HSE06 on r²SCAN geometries run on amorphous InGaZnO4 (cooled at 270 K/ps), O atom (bonded to 2 In and 1 Ga; 2.79 Å from the defect) at interstitial H (charge -1; as a hydroxyl; nearest metals Zn at 2.6 Å, Zn at 2.7 Å, Zn at 2.8 Å, In at 2.9 Å and In at 3.3 Å) (remark: such values missed their lab check; a learned potential made the glass; metals trap two of the electrons, and in HSE06 such forms are almost never as stable as charge +1; includes a lasting rearrangement of the glass) finished: nuclear quadrupole coupling constant C_Q of ¹⁷O = 5.92 MHz